First-principles data

shorted capacitor of polar (Pca21) Hf0.5Zr0.5O2 (001) on Ti-ended TiN(111) and under Nb-ended NbN(111), 8 cation planes thick, ordered alloy, rock-salt TiN and rock-salt NbN strained to fit the film, abrupt single-domain model, polarization counted from cubic fluorite, polarized toward the top interface; LDA on r²SCAN+rVV10 geometries (remark: not checked against measurements; an electrode reconstructed; a band edge may be pinned at the Fermi level); electric field in the film perpendicular to the interfaces (positive in the polarisation direction): -2.2 MV/cm
capacitor at V = 0 (film: wurtzite Al$_{0.67}$Sc$_{0.33}$N (0001), both electrodes: TiN (111) with Ti termination), 8 cation planes thick, ordered alloy with zigzag chains of the rarer cation, rock-salt TiN strained to fit the film, single domain, with Mg in place of all the outermost cations at its top interface, polarized away from the top interface; LDA on r²SCAN+rVV10 geometries (remark: not checked against measurements; the electrode is strained by up to 5.6%); electric field in the film perpendicular to the interfaces (positive in the polarisation direction): 0.4 MV/cm
polar o-phase (Pca21) ZrO$_2$ (111) layer between two grounded Pd (111) contacts, single-domain film of 6 cation layers, sharp interfaces, fcc Pd electrodes strained to the film lattice, P relative to cubic fluorite; PBEsol on r²SCAN+rVV10 geometries (remark: not checked against measurements); electric field in the film perpendicular to the interfaces (positive in the polarisation direction): -1.0 MV/cm
ferroelectric Pca2_1 Hf$_{0.5}$Zr$_{0.5}$O$_2$(001) film sandwiched between N-terminated TiN(111) electrodes under short-circuit conditions, 8 cation planes thick, ordered alloy, rock-salt TiN strained to fit the film, abrupt single-domain model, polarization counted from cubic fluorite, with 1 O added for each outermost cation at its top interface, polarized away from the top interface; PBEsol on r²SCAN+rVV10 geometries (remark: not checked against measurements; an electrode reconstructed; sensitive to spin); electric field in the film perpendicular to the interfaces (positive in the polarisation direction): 3.2 MV/cm
polar o-phase (Pca21) Hf$_{0.5}$Zr$_{0.5}$O$_2$ (001) layer between two grounded Ta (001) contacts, monodomain ferroelectric 8 cation layers thick, bcc Ta strained to be commensurate with it, ordered cation sublattice, sharp interfaces, zero of polarization at cubic fluorite; LDA on r²SCAN+rVV10 geometries (remark: not checked against measurements); electric field in the film perpendicular to the interfaces (positive in the polarisation direction): -1.4 MV/cm
polar tetragonal (P4mm) PbZr$_{0.5}$Ti$_{0.5}$O$_3$(001) slab between the (001) faces of two short-circuited palladium electrodes, 16 cation planes thick, ending in (Zr,Ti)O2 below and PbO above, ordered alloy, fcc Pd strained to fit the film, single domain, polarized toward the top interface; r²SCAN+rVV10 (remark: not checked against measurements; sensitive to the k-mesh; sensitive to spin); electric field in the film perpendicular to the interfaces (positive in the polarisation direction): 0.7 MV/cm
a shorted capacitor of polar (Pca21) HfO2 (111) between Au(111) electrodes, 6 cation planes thick, fcc Au strained to fit the film, abrupt single-domain model, polarization counted from cubic fluorite; RPBE on r²SCAN+rVV10 geometries (remark: not checked against measurements; the electrode is strained by up to 7.7%; an electrode reconstructed); electric field in the film perpendicular to the interfaces (positive in the polarisation direction): -3.5 MV/cm
a shorted capacitor of wurtzite Zn0.67Mg0.33O (0001) between Ti(0001) electrodes, 8 cation planes thick, ordered alloy with zigzag chains of the rarer cation, hcp Ti strained to fit the film, single domain; LDA on r²SCAN+rVV10 geometries (remark: not checked against measurements; an electrode reconstructed; an interface reacted; a band edge is near the Fermi level in r2SCAN+rVV10, so carriers may spill into the film); electric field in the film perpendicular to the interfaces (positive in the polarisation direction): 1.2 MV/cm
wurtzite Al$_{0.67}$Sc$_{0.33}$N(0001) grown on W(110) and capped with Al(111), under short-circuit conditions, 8 cation planes thick, ordered alloy with zigzag chains of the rarer cation, bcc W and fcc Al strained to fit the film, abrupt single-domain model, polarized toward the top interface; r²SCAN+rVV10 (remark: not checked against measurements); electric field in the film perpendicular to the interfaces (positive in the polarisation direction): 1.2 MV/cm
Ru/o-Hf$_{0.5}$Zr$_{0.5}$O$_2$/Ru stack in short circuit ((111)-oriented Pca2_1 film, (0001)-oriented metal), film of 6 cation layers, cation-ordered alloy, lattice-matched hcp Ru, sharp interfaces and one domain, cubic fluorite as the P = 0 reference, first metal plane of the top electrode made of Al, P up, toward the top interface; r²SCAN+rVV10 (remark: not checked against measurements); electric field in the film perpendicular to the interfaces (positive in the polarisation direction): -2.2 MV/cm
short-circuited MoN(0001)/Al$_{0.86}$Sc$_{0.14}$N(0001)/MoN(0001) capacitor with a wurtzite film and N-terminated electrodes, single-domain ordered alloy film of 8 cation planes, less abundant cation in zigzag chains, atomically sharp contacts to NiAs-type MoN strained to the film; TASK on r²SCAN+rVV10 geometries (remark: not checked against measurements; an electrode reconstructed; sensitive to spin); electric field in the film perpendicular to the interfaces (positive in the polarisation direction): 4.7 MV/cm
W/o-HfO$_2$/W stack in short circuit ((001)-oriented Pca2_1 film, (110)-oriented metal), 8 cation planes thick, bcc W strained to fit the film, abrupt single-domain model, polarization counted from cubic fluorite, with 1 O added for each outermost cation at its top interface, polarized away from the top interface; LDA on r²SCAN+rVV10 geometries (remark: not checked against measurements); electric field in the film perpendicular to the interfaces (positive in the polarisation direction): 1.1 MV/cm
capacitor at V = 0 (film: wurtzite ZnO (0001), both electrodes: HfN (111) with N termination), sharp-interface monodomain model, 8 cation planes, HfN (NaCl prototype, Fm-3m) strained to the film's in-plane cell; LDA on r²SCAN+rVV10 geometries (remark: not checked against measurements; an electrode reconstructed; sensitive to the k-mesh; carriers spilled into the film in r2SCAN+rVV10, so barriers and fields reflect a pinned band edge, not the interface); electric field in the film perpendicular to the interfaces (positive in the polarisation direction): 4.6 MV/cm
short-circuited Ta(111)/wurtzite Al$_{0.86}$B$_{0.14}$N(0001)/Ta(111) capacitor, 8 cation planes thick, ordered alloy with zigzag chains of the minority cation, bcc Ta strained to the film, single domain; PBEsol on r²SCAN+rVV10 geometries (remark: not checked against measurements; an electrode reconstructed; an interface reacted); electric field in the film perpendicular to the interfaces (positive in the polarisation direction): -2.0 MV/cm
zero-bias (short-circuit) FE-Hf$_{0.5}$Zr$_{0.5}$O$_2$(001) (Pca2_1) capacitor with two LaO-terminated LaNiO$_3$(001) contacts, 8 cation planes thick, ordered alloy, cubic perovskite LaNiO3 strained to fit the film, abrupt single-domain model, polarization counted from cubic fluorite; LDA on r²SCAN+rVV10 geometries (remark: not checked against measurements; the electrode is strained by up to 6.2%; an electrode reconstructed); electric field in the film perpendicular to the interfaces (positive in the polarisation direction): -2.1 MV/cm
shorted capacitor of polar (Pca21) Hf0.5Zr0.5O2 (001) on Ti-ended TiN(111) and under Pd(111), 8 cation planes thick, ordered alloy, rock-salt TiN and fcc Pd strained to fit the film, abrupt single-domain model, polarization counted from cubic fluorite, polarized toward the top interface; PBEsol on r²SCAN+rVV10 geometries (remark: not checked against measurements; the top electrode is strained by up to 5.4%); electric field in the film perpendicular to the interfaces (positive in the polarisation direction): 11.9 MV/cm
IrO$_2$(101)/PbZr$_{0.5}$Ti$_{0.5}$O$_3$(001)/IrO$_2$(101) capacitor (P4mm film, O-terminated electrodes) under short-circuit conditions, 11 cation planes thick, ending in (Zr,Ti)O2, ordered alloy, rutile IrO2 strained to fit the film, abrupt single-domain model; r²SCAN+rVV10 (remark: not checked against measurements; the electrode is strained by up to 5.9%; an electrode reconstructed); electric field in the film perpendicular to the interfaces (positive in the polarisation direction): -5.4 MV/cm
short-circuited LaNiO$_3$(001)/wurtzite GaN(0001)/LaNiO$_3$(001) capacitor with NiO$_2$-terminated electrodes, single domain, 8 cation planes thick, cubic perovskite LaNiO$_3$ strained to the film's lattice; PBEsol on r²SCAN+rVV10 geometries (remark: not checked against measurements; an electrode reconstructed; an interface reacted; sensitive to spin); electric field in the film perpendicular to the interfaces (positive in the polarisation direction): -0.3 MV/cm
a shorted capacitor of polar (Pca21) HfO2 (001) between Al(111) electrodes, 8 cation planes thick, fcc Al strained to fit the film, abrupt single-domain model, polarization counted from cubic fluorite; LDA on r²SCAN+rVV10 geometries (remark: not checked against measurements; the electrode is strained by up to 7.3%); electric field in the film perpendicular to the interfaces (positive in the polarisation direction): 1.2 MV/cm
Mo/o-Hf$_{0.5}$Zr$_{0.5}$O$_2$/Mo stack in short circuit ((001)-oriented Pca2_1 film, (110)-oriented metal), 8 cation planes thick, ordered alloy, bcc Mo strained to fit the film, abrupt single-domain model, polarization counted from cubic fluorite, with W in place of all the outermost cations and 1 O added for each outermost cation at its top interface, polarized toward the top interface; r²SCAN+rVV10 (remark: not checked against measurements); electric field in the film perpendicular to the interfaces (positive in the polarisation direction): -0.1 MV/cm
capacitor at V = 0 (film: wurtzite Al$_{0.86}$B$_{0.14}$N (0001), both electrodes: VN (111) with V termination), 8-cation-layer film, minority cations ordered in zigzag chains, rocksalt VN electrodes strained to the film lattice, monodomain; RPBE on r²SCAN+rVV10 geometries (remark: not checked against measurements; an interface reacted; sensitive to spin); electric field in the film perpendicular to the interfaces (positive in the polarisation direction): 1.4 MV/cm
tetragonal P4mm PbZr$_{0.5}$Ti$_{0.5}$O$_3$(001) slab between two Ni-terminated NiAl(001) contacts held at the same potential, 17 cation planes thick, ending in (Zr,Ti)O2, ordered alloy, CsCl-type NiAl strained to fit the film, abrupt single-domain model; RPBE on r²SCAN+rVV10 geometries (remark: not checked against measurements; carriers spilled into the film in r2SCAN+rVV10, so barriers and fields reflect a pinned band edge, not the interface); electric field in the film perpendicular to the interfaces (positive in the polarisation direction): -3.8 MV/cm